With r2SCAN, we obtain for hexagonal AsNdPd (space group #194) a shear modulus μ of 43.7 GPa, a Young's modulus E of 115 GPa, a Poisson's ratio (μ) of 0.32, a ρ of 8.39 g/cm³, a bulk modulus of elasticity of 101 GPa and an A^U of 0.18.
Calculations on hexagonal LaPd$_4$Sn$_2$Y (space group #187) with r2SCAN yield a shear modulus μ of 39.2 GPa, a Young's modulus E of 104 GPa, a Poisson's ratio (μ) of 0.33, a ρ of 8.77 g/cm³, a bulk modulus of elasticity of 101 GPa and an A^U of 0.11.